Compound	Symmetry	Case	Method	Remark	Result
c-Si	-	C–Sb complex (C_i–Sb_Si), charge 0, spin 1/2, about Cs symmetry, nucleus: Si with 4 Si at 2.33 to 2.36 Å, 3.71 Å from the atom with the most spin, mean of 2 alike	HSE06	-	net spin on the atom (in its Voronoi cell) 0.028 electrons; net s spin on the atom (in its PAW sphere) 0.003 electrons; net p spin on the atom (in its PAW sphere) 0.008 electrons; net d spin on the atom (in its PAW sphere) 0.001 electrons
4H-SiC	-	Ti interstitial (Ti_i), 4H polytype, charge 0, spin 1, about Cs symmetry, nucleus: Si with 4 C at 1.79 to 1.99 Å and 1 Ti at 2.22 Å, 2.22 Å from the atom with the most spin, mean of 2 alike	HSE06	the ground state is unsure	net spin on the atom (in its Voronoi cell) 0.058 electrons; net s spin on the atom (in its PAW sphere) 0.002 electrons; net p spin on the atom (in its PAW sphere) 0.011 electrons; net d spin on the atom (in its PAW sphere) 0.019 electrons
monoclinic HfO2	P21/c	vacancy–F complex (V_O–F_O), charge 0, spin 1/2, on the O site with 4 Hf at a mean 2.20 Å and the O site with 3 Hf at a mean 2.08 Å, about C1 symmetry, nucleus: Hf with 6 O at 2.08 to 2.23 Å, 3.28 Å from the atom with the most spin	DD-PBE0 on HSE06 geometries	-	net spin on the atom (in its Voronoi cell) 0.144 electrons
alpha-quartz SiO2	P3221	Cu on Si's site, charge -2, spin 1/2, about C2 symmetry, nucleus: Cu with 4 O at 1.87 to 1.93 Å, part of the defect and with the most spin	HSE06	-	net spin on the atom (in its Voronoi cell) 0.822 electrons; net s spin on the atom (in its PAW sphere) 0.008 electrons; net p spin on the atom (in its PAW sphere) 0.006 electrons; net d spin on the atom (in its PAW sphere) 0.801 electrons